Simulation summary

We ran r²SCAN on an interstitial O2 molecule in amorphous In-Ga oxide (In:Ga = 1:1) (remark: a learned potential made the glass; not checked against measurements; only 4 of 8 sites gave a value; it may sooner change its charge at most sites; a lower hop is often missed; one hop doesn't show how mobile it is; the sites that gave a value needn't be typical) and found that its σ of the lowest single-hop migration energy E_m of O2 over void-adjacent sites (q = 0) is 0.60 eV.